Calculations on IrAgPtNiAl4 in Pmmm with DFT (PBEsol) yield a mass per unit volume of 9.912 g/cm^3, a mean NN distance of 2.588 Å, a cell length a of 2.879 Å, a unit-cell parameter b of 5.782 Å, a c lattice constant of 6.660 Å and an Ir-site bond length averaged over the 8 nearest neighbours of 2.556 Å.
Calculations on CaBSbO5 in P3121 with LAK yield an electron effective mass of 0.51 m0.